{"formula": "barium-doped tetragonal HfO2 (space group P42/nmc) with Ba on 3.12% of its cation sites and compensating vacancies on 1.56% of its O sites", "case": "epitaxial constraint: polar phase (111), biaxial strain -3%, orientation of lowest energy for this phase, 1 SQS, Hf31BaO63", "xc": "HSE06 on r2SCAN+rVV10 geometries", "remark": "not checked against measurements; the tetragonal cell is distorted, and is tetragonal only on average", "computed band gap (counting any defect levels) [eV]": 5.8}
{"formula": "ZrBr4", "sg": "P2/c, No. 13", "xc": "optB88-vdW//rev-vdW-DF2", "remark": "has imaginary modes; on a k-mesh that can miss the band edges", "computed band gap [eV]": 2.7}
{"formula": "monoclinic (P21/c) ZrO2 with Ca on 3.12% of the cation sites and compensating vacancies on 1.56% of the O sites", "case": "clamped to the polar phase's (001) plane at -2% biaxial strain, in its own lowest orientation, one quasi-random Zr31CaO63 cell", "xc": "HSE06 on r2SCAN+rVV10 geometries", "remark": "not checked against measurements", "computed band gap (counting any defect levels) [eV]": 5.3}
{"formula": "perovskite CaTiO3 with 1 Y and 1 Ta both substituting for Ti per 8 formula units", "case": "stress-free P1 structure, lowest-energy arrangement identified", "xc": "DFT (LDA)", "remark": "not checked against measurements", "computed band gap [eV]": 2.4}
{"formula": "anatase TiO2 with 2 In for Ti and 1 O vacancy in 16 formula units", "case": "lowest arrangement found, stress-free, space group Pm", "xc": "HSE06 on r2SCAN+rVV10 geometries", "remark": "not checked against measurements", "computed band gap [eV]": 3.8}
{"formula": "wurtzite-type GaN with boron substituted on 16.7% of the cation sites", "case": "(0001) film, -1% biaxial strain, one Ga40B8N48 SQS, lowest-barrier unconstrained switching path found, 48 f.u.", "xc": "HSE06 on r2SCAN+rVV10 geometries", "computed band gap (at the transition state) [eV]": 3.7}
{"formula": "polar Pca2₁ phase of ZrO2 with 12.5 cat.% In and 12.5 cat.% Ta", "case": "stress-free, Zr24In4Ta4O64 SQS supercell, one configuration", "xc": "HSE06 on r2SCAN+rVV10 geometries", "remark": "not checked against measurements", "computed band gap (counting any defect levels) [eV]": 5.2}
{"formula": "Mg-doped m-HfO2 (P21/c), 6.25 cat% Mg, with 3.12% compensating O vacancies", "case": "epitaxial constraint: polar phase (001), biaxial strain 0%, orientation of lowest energy for this phase, 1 SQS, Hf30Mg2O62", "xc": "r2SCAN+rVV10", "remark": "not checked against measurements", "computed band gap (counting any defect levels) [eV]": 4.2}
{"formula": "monolayer MoS2 on a polar monolayer of CuGaP2Se6", "case": "2×2 on 1×1 cells, the polar layer strained to fit, the polar layer's dipole away from MoS2, which lies on its side without the Cu", "xc": "HSE06 on r2SCAN+rVV10 geometries", "remark": "not checked against measurements", "computed band gap [eV]": 1.8}
{"formula": "wurtzite GaN with Lu on 33.3% of the cation sites", "case": "(0001) film at +3% biaxial strain, one quasi-random Ga32Lu16N48 cell", "xc": "HSE06 on r2SCAN+rVV10 geometries", "remark": "this method missed its lab check", "computed band gap (counting any defect levels) [eV]": 2.8}
{"formula": "layered hexagonal ZnO alloyed with Sr (25% of the cation sublattice), flat layers imposed", "case": "stress-free, Zn36Sr12O48 SQS supercell, one configuration", "xc": "HSE06 on r2SCAN+rVV10 geometries", "remark": "this method missed its lab check", "computed band gap (counting any defect levels) [eV]": 3.0}
{"formula": "RP Sr4Ti3O10", "case": "(001) film at +2% biaxial strain, space group Aea2", "xc": "r2SCAN+rVV10", "remark": "not checked against measurements", "computed band gap [eV]": 2.5}
{"formula": "wurtzite AlN carrying Ti on the cation sublattice at 4.17% site occupancy and C on the anion sublattice at 4.17% site occupancy", "case": "zero stress, single Al46Ti2C2N46 SQS, lowest-energy unconstrained switching path found, 48 f.u. reversed", "xc": "HSE06 on r2SCAN+rVV10 geometries", "computed band gap (at the transition state) [eV]": 4.7}
{"formula": "wurtzite-type GaN with scandium substituted on 25% of the cation sites", "case": "(0001)-oriented film at +2% biaxial strain, single Ga36Sc12N48 special quasirandom structure", "xc": "DFT (LDA)", "remark": "the same calculation in HSE06 missed its lab check", "computed band gap (counting any defect levels) [eV]": 2.3}
{"formula": "orthorhombic antipolar Hf0.5Zr0.5O2 (space group No. 61, Pbca) containing scandium on 6.25% of its cation sites and charge-balancing oxygen vacancies on 1.56% of its O sites", "case": "epitaxial constraint: polar phase (111), biaxial strain 0%, orientation of lowest energy for this phase, 1 SQS, Hf15Zr15Sc2O63", "xc": "HSE06 on r2SCAN+rVV10 geometries", "remark": "not checked against measurements", "computed band gap (counting any defect levels) [eV]": 5.1}
{"formula": "wurtzite-type GaN substituted with zinc on 18.8% of the cation sites and compensating nitrogen vacancies on 6.25% of the nitrogen sites", "case": "no applied stress, one quasirandom Ga39Zn9N45 supercell, single-domain homogeneous reversal by way of the h-BN-type structure", "xc": "HSE06 on r2SCAN+rVV10 geometries", "computed band gap (at the transition state) [eV]": 1.4}
{"formula": "Al-doped polar orthorhombic (Pca2_1) ZrO2 with Al on 6.25% of cation sites, compensating vacancies on 1.56% and uncompensated vacancies on 3.12% of the O sites", "case": "stress-free, one Zr30Al2O61 SQS, homogeneous ferroelectric reversal along the tetragonal-mediated path", "xc": "HSE06 on r2SCAN+rVV10 geometries", "computed band gap (at the transition state) [eV]": 1.5}
{"formula": "antipolar Pbca-ZrO2 with 3.12% of the host cations replaced by calcium and 6.25% by tantalum", "case": "stress-free, Zr29Ta2CaO64 SQS supercell, one configuration", "xc": "HSE06 on r2SCAN+rVV10 geometries", "remark": "not checked against measurements", "computed band gap (counting any defect levels) [eV]": 5.2}
{"formula": "Zn-V co-doped h-BN-like AlN (4.17% Zn, 2.08% V of cation sites), constrained to be planar", "case": "stress-free, Al45Zn2VN48 SQS supercell, one configuration", "xc": "DFT (LDA)", "remark": "the same calculation in HSE06 missed its lab check", "computed band gap (counting any defect levels) [eV]": 0.6}
{"formula": "antipolar orthorhombic (Pbca) Hf0.5Zr0.5O2 with Ti on 6.25% of the cation sites", "case": "clamped to the polar phase's (111) plane at +1% biaxial strain, in its own lowest orientation, one quasi-random Hf15Zr15Ti2O64 cell", "xc": "DFT-r2SCAN", "remark": "not checked against measurements", "computed band gap (counting any defect levels) [eV]": 3.3}
{"formula": "polar orthorhombic (Pca21) ZrO2", "case": "stress-free, uniform polarization reversal with the polar and spacer layers swapping roles", "xc": "HSE06 on r2SCAN+rVV10 geometries", "remark": "the band's highest image may be no saddle; another path to the same state is lower", "computed band gap (at the transition state) [eV]": 6.2}
{"formula": "Hf0.5Zr0.5O2 (polar orthorhombic Pca2₁) doped with Ca on 3.12% of the cation sublattice and charge-balanced by vacancies on 1.56% of O sites", "case": "(111) film with ε_xx = ε_yy = +2% in the film plane, one Zr16Hf15CaO63 SQS supercell, homogeneous reversal via space group Pbcm, O atoms traversing the cation planes", "xc": "HSE06 on r2SCAN+rVV10 geometries", "computed band gap (at the transition state) [eV]": 5.0}
{"formula": "B4 Al0.75Sc0.25N with 8.33% P occupancy of the anion site", "case": "no applied stress, one quasirandom Al36Sc12P4N44 supercell, single-domain homogeneous reversal by way of the h-BN-type structure", "xc": "HSE06 on r2SCAN+rVV10 geometries", "computed band gap (at the transition state) [eV]": 2.1}
{"formula": "tetragonal (P42/nmc) HfO2 with Gd on 6.25% of the cation sites, Ce on 3.12% of the cation sites and compensating vacancies on 1.56% of the O sites", "case": "stress-free, one quasi-random Hf29Gd2CeO63 cell", "xc": "DFT-HSE06", "remark": "not checked against measurements; the tetragonal cell is distorted, and is tetragonal only on average; 4f levels left out", "computed band gap (counting any defect levels) [eV]": 4.0}
{"formula": "polar Pca2₁ phase of HfO2 with 12.5 cat.% Sc and 12.5 cat.% Nb", "case": "no applied stress, one quasirandom Hf24Sc4Nb4O64 supercell, single-domain homogeneous reversal, Pbcm-mediated, O crossing from one side of the cation planes to the other", "xc": "HSE06 on r2SCAN+rVV10 geometries", "computed band gap (at the transition state) [eV]": 4.5}
{"formula": "wurtzite Al0.75Sc0.25N carrying Mg on the cation sublattice at 4.17% site occupancy and O on the anion sublattice at 4.17% site occupancy", "case": "stress-free, Al34Sc12Mg2N46O2 SQS supercell, one configuration", "xc": "HSE06 on r2SCAN+rVV10 geometries", "remark": "this method missed its lab check", "computed band gap (counting any defect levels) [eV]": 4.5}
{"formula": "antiparallel bilayer of HfS2 on H-MoTe2 in AbA CbA stacking", "case": "stacking listed bottom to top, anions in uppercase, layers strained to a common in-plane lattice constant", "xc": "HSE06 on r2SCAN+rVV10 geometries", "remark": "not checked against measurements", "computed band gap [eV]": 0.3}
{"formula": "anatase-phase TiO2 in which 1 Sr and 2 Ta replace Ti atoms in a cell of 8 formula units", "case": "stress-free P1 structure, lowest-energy arrangement identified", "xc": "DFT-PBEsol", "remark": "not checked against measurements", "computed band gap [eV]": 2.1}
{"formula": "an SnS-type monolayer of SnS", "case": "at -2% strain along the zigzag axis with the other axis held, relaxed from a polar start", "xc": "HSE06 on r2SCAN+rVV10 geometries", "remark": "not checked against measurements", "computed band gap [eV]": 2.1}
{"formula": "ZrO2:Al,Si (antipolar Pbca, Al = 12.5% of cations, Si = 6.25% of cations, compensating V_O = 3.12% of O sites)", "case": "stress-free, Zr26Al4Si2O62 SQS supercell, one configuration", "xc": "HSE06 on r2SCAN+rVV10 geometries", "remark": "not checked against measurements", "computed band gap (counting any defect levels) [eV]": 5.0}
{"formula": "Zr-substituted perovskite SrTiO3 (1 Zr on Ti sites per 4 formula units)", "case": "(111)-oriented film under 0% biaxial strain, space group P1", "xc": "HSE06 on r2SCAN+rVV10 geometries", "remark": "not checked against measurements; for one orientation of the dopants", "computed band gap [eV]": 3.8}
{"formula": "perovskite SrTiO3 with 4 Ca for Sr in 8 formula units", "case": "one quasi-random cell, (001) film at 0% biaxial strain, space group Pm", "xc": "DD-PBE0 on r2SCAN+rVV10 geometries", "remark": "not checked against measurements; for one orientation of the dopants", "computed band gap [eV]": 3.6}